Calculated properties

compound  symmetry  functional  La 5d projected DOS at the Fermi level (states/eV per La atom)  La 4f projected DOS at the Fermi level (states/eV per La atom)  Ir 5d projected DOS at the Fermi level (states/eV per Ir atom)  Pd 4d projected DOS at the Fermi level (states/eV per Pd atom)
La8Ir5Pd  I-4  DFT-r2SCAN  0.53  0.057  0.17  0.064